Calculated properties

Crystal, Space group, Method, Sliding barrier ΔE_slide [meV/Å^2], Interlayer sliding barrier (at the harder gap if there are two) [meV/Å^2]
FeOCl-type ZrNBr, -, r²SCAN+rVV10, 4.23, 4.23
MnSn₂F₆, Ccc2, r²SCAN, 4.03, 4.03
MoSeS, P3m1, vdW-DF3-opt2, 4.11, 4.11
Bi2S3, R-3m, r²SCAN+D4, 1.68, 1.68
NaSnAs, P6₃mc, r²SCAN+rVV10, 8.42, 8.42
Sc₃SbO₆, P3̄, r²SCAN+D4, 3.29, 3.29
PbCN₂, P2₁/m, r²SCAN+rVV10, 2.53, 2.53
Ga₃AsO₆, P3̄, r²SCAN+D4, 2.67, 2.67